interfacial Mn in the Ir(111)/bcc-Ta(110) coincidence-lattice supercell, preferred site, one solute per 0.77 nm², interface cell of 6:5 surface cells, relative rotation 19.5°, strain applied to Ta 0.8% and -1.3%
functional: DFT-r2SCAN
remark: an idealized interface, with no sites tried inside the Ta
nearest Ir neighbor distance of the Mn solute: 2.66 Å
Q_Bader(Mn solute): 1.01 e
μ_Hirshfeld(Mn solute): 3.50 μB
Mn solute Voronoi volume: 14.2 Å3